First-principles data

Calculations on Sr2ZrTiO6 (Amm2) (at 6 GPa) with DFT (PBE) yield a calculated minimum direct band gap of 2.863 eV. With r2SCAN+rVV10, we obtain for ordered Si0.5Ge0.5 (Pmma, No. 51) (biaxially strained by -2.4% in the (100) plane) a calculated minimum direct band gap of 0.245 eV.